Simulation summary

Task: estimate the r²SCAN+rVV10 result for CeBiNSe2 [P4/nmm, No. 129].
Answer: calculated Eg^dir (with SOC) 0.28 eV

Task: estimate the r2SCAN result for ZnSn(SO4)2 [R-3, No. 148].
Answer: calculated Eg^dir (with SOC) 4.84 eV

Q: What does r2SCAN give for BiGa3(BO3)4 [R32, No. 155]?
A: The calculated Eg^dir (with SOC) is 3.55 eV.

Task: estimate the r²SCAN+rVV10 result for Rb2PbCeS4 [P2/m].
Answer: calculated Eg^dir (with SOC) 0.57 eV

Task: estimate the r²SCAN+rVV10 result for C28H28Cu2I2N6S2 [P-1, No. 2].
Answer: calculated Eg^dir (with SOC) 1.42 eV

Task: estimate the r²SCAN+rVV10 result for SnH4 [C2/c, No. 15].
Answer: calculated Eg^dir (with SOC) 5.48 eV

Q: What does r2SCAN give for CsLuTe3O8 [R-3, No. 148]?
A: The calculated Eg^dir (with SOC) is 3.79 eV.

Q: What does r2SCAN give for Ca4PbS5 [C2/m]?
A: The calculated Eg^dir (with SOC) is 2.94 eV.

Task: estimate the r²SCAN+rVV10 result for Tl3Ac2BiS6 [C2/m, No. 12].
Answer: calculated Eg^dir (with SOC) 1.67 eV

Task: estimate the r²SCAN+rVV10 result for AuInSnSe3 [Cmcm, No. 63].
Answer: calculated Eg^dir (with SOC) 0.48 eV

Task: estimate the r2SCAN result for Na5LuW4O16 [I41/a].
Answer: calculated Eg^dir (with SOC) 4.94 eV

Q: What does r²SCAN+rVV10 give for Tl2TeO2F4 [C2/m, No. 12]?
A: The calculated Eg^dir (with SOC) is 3.48 eV.

Q: What does r²SCAN+rVV10 give for RbTl4Br2Cl3 [Immm]?
A: The calculated Eg^dir (with SOC) is 2.58 eV.

Task: estimate the r²SCAN+rVV10 result for NaTl2NbSe4 [I-4].
Answer: calculated Eg^dir (with SOC) 1.99 eV

Q: What does r²SCAN+rVV10 give for NaCl-type TlI?
A: The calculated Eg^dir (with SOC) is 1.90 eV.
In experiments on TlI (Cmcm), the band gap is 2.8 eV.

Task: estimate the r²SCAN+rVV10 result for Cs5TlI6 [C2/m, No. 12].
Answer: calculated Eg^dir (with SOC) 3.81 eV